{"compound": "reaction MoH2Cp2* → MoH2(Cp)* + (Cp)* on Mo(110) precovered with 11.4 O per nm²", "system": "A = 1.75 nm²", "method": "optB88-vdW//rev-vdW-DF2", "remark": "the same calculation in rev-vdW-DF2 missed its lab check on clean surfaces' barriers; the layer has a lower arrangement that the search missed; the barrier may be far too high, as the path may not begin at the reactant's lowest pose", "activation energy from the adsorbed reactant [eV]": 1.73, "apparent activation barrier, referenced to the gas-phase reactant [eV]": -0.10}
{"compound": "elementary step SiF4* + * → SiF3* + F* on C54-TiSi2(111) with Si termination", "method": "rev-vdW-DF2", "remark": "this method missed its lab check; DFT didn't follow the whole path", "activation energy from the adsorbed reactant [eV]": 0.78, "apparent activation barrier, referenced to the gas-phase reactant [eV]": 0.59}
{"compound": "CHCHCCO(a) → C2H2(a) + CCO(a) on the copper (111) surface", "method": "RPBE//rev-vdW-DF2", "activation energy from the adsorbed reactant [eV]": 1.27}
{"compound": "ligand detachment step on RuAl(100) with Al termination (Ru(CH3C(CH2)CH3)F4* → RuF4* + CH3C(CH2)CH3*)", "method": "RPBE//rev-vdW-DF2", "remark": "only an estimate, as no saddle converged", "activation energy from the adsorbed reactant [eV]": 0.67}
{"compound": "the reaction TaH(Cp)* → Ta(Cp)* + H* on N-terminated ε-TaN(10-11)", "method": "rev-vdW-DF2", "remark": "this method missed its lab check", "activation energy from the adsorbed reactant [eV]": 0.56}
{"compound": "AlH2I(a) → AlH2(a) + I(a) on CoAl(110)-Al/Co", "method": "RPBE//rev-vdW-DF2", "remark": "the saddle is mainly another motion than the bond's breaking", "activation energy from the adsorbed reactant [eV]": 0.90, "apparent activation barrier, referenced to the gas-phase reactant [eV]": -2.09}
{"compound": "the reaction CH3NH* → CH2NH* + H* on W(110)", "method": "RPBE//rev-vdW-DF2", "activation energy from the adsorbed reactant [eV]": 0.75}
{"compound": "reaction B2* → 2 B* on Ru/Si-terminated CsCl-type RuSi(110)", "method": "RPBE//rev-vdW-DF2", "activation energy from the adsorbed reactant [eV]": 0.73}
{"compound": "reaction CH2NH(a) → CH2N(a) + H(a) on IrSi(011), Si termination, b < a < c axis convention", "method": "optB88-vdW//rev-vdW-DF2", "remark": "the same calculation in rev-vdW-DF2 missed its lab check", "activation energy from the adsorbed reactant [eV]": 1.08, "apparent activation barrier, referenced to the gas-phase reactant [eV]": -0.55}
{"compound": "bond scission of adsorbed CH3NC(CH3)NCH2 that gives CH3NC(CH3)NCH* and H* on rhodium (111)", "method": "optB88-vdW//rev-vdW-DF2", "remark": "the same calculation in rev-vdW-DF2 missed its lab check", "activation energy from the adsorbed reactant [eV]": 0.73, "apparent activation barrier, referenced to the gas-phase reactant [eV]": -2.26}
{"compound": "dissociation step *CCN → *CN + *C on the (0001) facet of Ru", "method": "r2SCAN+rVV10//rev-vdW-DF2", "remark": "the same calculation in rev-vdW-DF2 missed its lab check", "activation energy from the adsorbed reactant [eV]": 0.72}
{"compound": "the reaction CCCC* → CCC* + C* on Si-terminated PtSi(011) (axes b < a < c)", "method": "r2SCAN+rVV10//rev-vdW-DF2", "remark": "the same calculation in rev-vdW-DF2 missed its lab check; the surface itself rearranges", "activation energy from the adsorbed reactant [eV]": 3.15}
{"compound": "SiH2CH3(a) → SiHCH3(a) + H(a) on CoSi(100)-Co/Si", "method": "optB88-vdW//rev-vdW-DF2", "remark": "the same calculation in rev-vdW-DF2 missed its lab check", "activation energy from the adsorbed reactant [eV]": 0.18}
{"compound": "the reaction cyclo[C(CH)CHCHCHCH]* → cyclo[C(C)CHCHCHCH]* + H* on Ir(111)", "method": "rev-vdW-DF2", "remark": "this method missed its lab check", "activation energy from the adsorbed reactant [eV]": 0.63}
{"compound": "bond scission of adsorbed CHOH that gives CH* and OH* on Si-terminated WSi2(112) with the tetragonal crystal structure", "method": "optB88-vdW//rev-vdW-DF2", "remark": "the same calculation in rev-vdW-DF2 missed its lab check; the surface itself rearranges", "activation energy from the adsorbed reactant [eV]": 0.51}
{"compound": "reaction Al(CH3CH(CH2)CH3)2* → Al(CH3CH(CH2)CH3)* + CH3CH(CH2)CH3* on Al-terminated Al3Ta(110)", "method": "rev-vdW-DF2", "remark": "this method missed its lab check; only an estimate, as no saddle converged", "activation energy from the adsorbed reactant [eV]": 0.22}
{"compound": "the reaction Cu(iPr-amd)* → Cu* + iPr-amd* on Al-terminated θ-CuAl2(001)", "system": "iPr-amd: N,N'-diisopropylacetamidinate", "method": "RPBE//rev-vdW-DF2", "remark": "the saddle has no imaginary mode on a rigid slab", "activation energy from the adsorbed reactant [eV]": 0.77, "apparent activation barrier, referenced to the gas-phase reactant [eV]": -2.10}
{"compound": "reaction Zr(CH2)* → Zr* + CH2* on Si-terminated ZrSi2(021) (axes c < a < b)", "method": "rev-vdW-DF2", "remark": "this method missed its lab check", "activation energy from the adsorbed reactant [eV]": 0.83}
{"compound": "the reaction AlHF* → AlF* + H* on Al/Ir-terminated IrAl(110)", "method": "rev-vdW-DF2", "remark": "this method missed its lab check; a bond is so stretched that an adsorbate may be little more than its pieces", "activation energy from the adsorbed reactant [eV]": 0.12}
{"compound": "the reaction Ti(N(CH3)2)(NH3)* → Ti(HN(CH3)2)(NH2)* on N/Ti-terminated TiN(100)", "method": "rev-vdW-DF2", "remark": "this method missed its lab check", "activation energy from the adsorbed reactant [eV]": 1.17}
{"compound": "the reaction MoO(HCl)(NH2)Cl2* → MoO(NH2)Cl2* + HCl* on Mo/N-terminated β-Mo2N(001)", "method": "rev-vdW-DF2", "remark": "this method missed its lab check; the saddle is mainly another motion than the bond's breaking", "activation energy from the adsorbed reactant [eV]": 0.71}
{"compound": "reaction Al(C2H5)2(acac)* → Al(C2H5)(acac)* + C2H5* on Al/Ni-terminated NiAl(110)", "system": "acac: acetylacetonate", "method": "RPBE//rev-vdW-DF2", "remark": "the reactant is unbound in this method, so this means little", "activation energy from the adsorbed reactant [eV]": 1.03}
{"compound": "bond scission of adsorbed CH2C(O)CHC(CH2)O that gives CH2C(O)CHC(CH)O* and H* on platinum (111)", "method": "RPBE//rev-vdW-DF2", "activation energy from the adsorbed reactant [eV]": 0.68}
{"compound": "reaction NbCp(CO)4* → Nb(CO)4* + (Cp)* on Si-terminated NbSi2(10-12)", "method": "r2SCAN+rVV10//rev-vdW-DF2", "remark": "the same calculation in rev-vdW-DF2 missed its lab check; the barrier may be far too high, as the path may not begin at the reactant's lowest pose", "activation energy from the adsorbed reactant [eV]": 1.23, "apparent activation barrier, referenced to the gas-phase reactant [eV]": -0.51}